| Crystal | Symmetry | System | Theory | Remark | ²⁷Al isotropic hyperfine coupling constant [MHz] | ²⁷Al anisotropic hyperfine constant b (A∥ = a + 2b) [MHz] |
|---|---|---|---|---|---|---|
| AlN | - | Ge–N defect pair (Ge_{Al}–N_{i}), charge -1, spin 1/2, about Cs symmetry, nucleus: Al with 4 N at 1.89 to 1.91 Å, 2.72 Å from the atom with the most spin, mean of 2 alike | PBEsol on HSE06 geometries | this charge is never the stable one; the isotropic part lacks core polarization | -5.26 | 2.61 |
| θ-Al2O3 | C2/m | N on O's site next to a vacancy of Al, charge 0, spin 1, on the Al site with 4 O at a mean 1.77 Å and the O site with 3 Al at a mean 1.83 Å, about Cs symmetry, nucleus: Al with 4 O at 1.76 to 1.84 Å and 1 N at 2.30 Å, 2.3 Å from the atom with the most spin, mean of 2 alike | HSE06 | the isotropic part lacks core polarization | -4.25 | 1.79 |